Calculated properties

r²SCAN predicts that Sr2Zn3O5 (space group #71) has a bulk-to-shear modulus ratio of 2.13, a longitudinal wave velocity of 5.88 km s⁻¹, a transverse speed of sound of 3.16 km s⁻¹, a mean sound speed of 3.53 km s⁻¹, a Debye temperature T_D of 448 K and a κ_min of 1.2 W m⁻¹ K⁻¹.
r²SCAN predicts that Y2RuSn (space group P4/mmm) has a closest Y–Ru contact distance of 2.93 Å and a closest Y–Sn contact distance of 3.38 Å.
r²SCAN predicts that LaIrPdSn2 (space group #129) has a principal component of the electric field gradient at the lanthanum site of 6.67 ×10²¹ V/m², an EFG asymmetry parameter η at the La site of 0.00, a magnitude of C_Q(La) of 33.2 MHz, a highest nuclear quadrupole resonance frequency of lanthanum of 7.12 MHz, a principal component of the electric field gradient at the palladium site of 4.28 ×10²¹ V/m² and an EFG asymmetry parameter η at the Pd site of 0.00.
r²SCAN gives ScFeRhIr (space group F-43m) a L* value of 79, an a* coordinate in CIELAB color space of 2, a CIELAB yellow-blue coordinate b* of 0.00 and a colour coordinate C* (CIELAB) of 2.
r²SCAN gives Ba2Pt5Cu5 (space group #47) an electronic density of states N(E_F) with SO coupling of 0.32 per eV per atom.
r²SCAN predicts that CdMnS2 (space group #156) has an E_form of -0.9 eV/atom.
r²SCAN predicts that Sc2TiCo2 (space group #71) has a compression modulus of 113 GPa.
r²SCAN predicts that TiNiRuRh (space group #47) has an average Bader volume of Ti of 8.8 Å³, an average Bader volume of Ni of 11.8 Å³, an average Bader volume of Ru of 15.9 Å³ and an average Bader volume of Rh of 16.1 Å³.